First-principles data

With PBE, we obtain for tetragonal zircon bismuth vanadium tetraoxide in I41/amd (ε_[110] = +2.4%, uniaxial) an average strain perpendicular to the loading direction of -1.014 %. Calculations on GeSi3O8 in P321 (+2% biaxial strain in the (0001) plane) with PBEsol yield a calculated band gap of 4.45 eV. With PBEsol, we obtain for Pt3NiCu8 in Pmmm (-0.75% uniaxial strain along [100]) a density of states N(E) averaged over approximately E_F ± 0.4 eV of 0.606 states/eV per atom, a strain energy of 0.224 meV/atom and a longitudinal stress in uniaxial tension (+) or compression (−) of -0.717 GPa. With HSE06, we obtain for titanium(IV) oxide (TiO2) in P42/nmc (with the lattice vectors of ZrO2) a calculated E_g (direct) of 3.374 eV. Measurements on unstrained TiO2 (anatase, I41/amd) find a smallest direct gap of 3.5 eV.